{"formula": "Mn₃FeAl₄", "sg": "P4/mmm", "xc": "PBEsol+SOC", "electronic density of states near the Fermi level (within about 0.2 eV) [states/eV per atom]": 0.745, "largest atomic spin magnetic moment [μ_B]": 2.016, "highest atom-resolved orbital moment m_L in absolute value [μ_B]": 0.049}